First-principles data

Si3N4 (trisilicon tetranitride) in P31c, no. 159, α-Si3N4 structure type, [0001] uniaxial tensile loading, transverse and shear stresses relaxed / r2SCAN meta-GGA / Young's modulus (at small strain) 422 GPa
GaSb in F-43m, in tension along [221], other stresses relaxed / r2SCAN meta-GGA / Young's modulus (at small strain) 96 GPa